DFT results

Within DFT (r2SCAN), a regular Si-N bond near the interface of nitrided SiO2 on 4H-SiC(11-20) (0.8 Å into the 4H-SiC from interface 1, total charge 0, reaction: among the atoms of Si-N + HF, a step that breaks F-H and forms Si-F and N-H) (remark: one path at one site in one model; a more direct path may be much lower; not checked against measurements) is found to have a forward barrier of 1.55 eV and a reverse barrier of 1.10 eV.